{"compound": "bare (001)-oriented C54 TiSi2 compared to amorphous SiO2 having 4.1 OH sites per square nanometer", "system": "initial uptake of tricarbonyl(trimethylenemethane)ruthenium after the inhibitor (dimethylamino)trimethylsilane (100 Pa; a full layer wherever it stays), precursor pressure at the surface 10 Pa", "method": "transition-state theory on r²SCAN+rVV10 (no better than guessing on published processes)", "remark": "this method missed its lab check on sticking probabilities; first steps on ideal surfaces, not a film's selectivity; one patch of a glass that a learned potential made; the limits are for a further step that takes 1 s or no time; the reference surface relaxed to a lower form; the slab has a lower form; this approach missed its lab check on selectivity; uptake on SiO2 is rough; uptake on TiSi2(001) is rough", "lower-bound estimate of the decadic logarithm of the uptake-rate ratio of TiSi2(001) to SiO2 at 150 °C": 27.9, "lower-bound estimate of the decadic logarithm of the uptake-rate ratio of TiSi2(001) to SiO2 at 250 °C": 20.0, "upper bound of the log10 uptake-rate ratio of TiSi2(001) to SiO2 at 150 °C": 37.5, "upper bound of the log10 uptake-rate ratio of TiSi2(001) to SiO2 at 250 °C": 33.4}